{"compound": "surface reaction cyclo[CH(SiI)CHCHCHCH]* → cyclo[CH(Si)CHCHCHCH]* + I* over the Si-terminated (021) facet of C49-phase TiSi2 (axes a < c < b)", "method": "rev-vdW-DF2", "remark": "the barrier may be too low, as DFT didn't follow the whole path", "I-Si distance in the transition state (breaking bond) [Å]": 3.08, "magnitude of the transition state's imaginary frequency (rigid slab) [cm-1]": 27, "net Bader charge on the adsorbate in the transition state [e]": -1.38, "zero-point correction to the forward barrier [eV]": -0.02}